DFT results

crystal  symmetry  system  functional  summed spin population Σρ(Au) [electrons]  summed spin population Σρ(Ga) [electrons]  summed spin population Σρ(Si) [electrons]
diamond cubic Si  Fd-3m  Au on Si's site next to Ga on Si's site, charge +1, spin 1/2, about Cs symmetry  PBEsol on HSE06 geometries  0.12  0.02  0.86